Computed values

Q: What does r2SCAN+rVV10 give for a surface Ru atom (bonded to O and 9 Ru, and to Pt of the adsorbate; 1.1 Å below the adsorbate-free surface's top heavy atom; one of 2 alike) beside the adsorbed product of the step Pt(MeCp)Me3 → Pt(MeCp)Me2* + Me* on O(2×2)/Ru(0001) surface with hcp-site O at 1/4 ML coverage (coverage 0.99 × 10¹⁴ cm⁻²) (remark: the product may have lower forms)?
A: The bond length Ru-O is 2.02 Å, the shortest bond length Ru-Ru is 2.54 Å, the longest bond length Ru-Ru is 2.87 Å and the bond length Ru-Pt (to the adsorbate) is 2.79 Å.